Simulation summary

We ran DFT-r2SCAN on Bi substituting for Sn (site 2 of 2) in HfSn2GeO8 (Imm2) (16.7% Bi) (remark: doubtful) and found that its net spin moment of the cell is 0.333 μB and its largest spin moment on one atom is 0.059 μB.
We ran rVV10 on a neutral tellurium monovacancy (VTe) (site 1 of 4) in WMo3Te8 (P-6m2, hexagonal) (36-atom supercell) and found that its net spin moment of the cell is 2 μB and its largest spin moment on one atom is 0.461 μB.
When a substitutional selenium impurity at the chlorine site (SeCl) in alpha-BeCl2 (12.5% Se-doped) is calculated with r2SCAN+D3(BJ), the net spin moment of the cell is 1 μB and the largest spin moment on one atom is 0.535 μB.
We ran DFT (LDA) on a substitutional arsenic impurity at the germanium site (AsGe) (next to 4 Si) in SiGe (P-3m1, trigonal) (sublattice concentration 1/16) (remark: doubtful) and found that its net spin moment of the cell is 0.001 μB and its largest spin moment on one atom is 0.000 μB.